Na2GeSe3 (space group P21/c), S substituting for Se (site 2 of 3), 1 in 12 by vdW-DF3-opt2 (remark: doubtful: it includes the strain energy of another functional's geometry) -> substitution energy E_sub -0.28 eV
LiBa2RuO6 (space group R-3m), Mg substituting for Li, 1 in 4 by PBEsol -> substitution energy E_sub -2.10 eV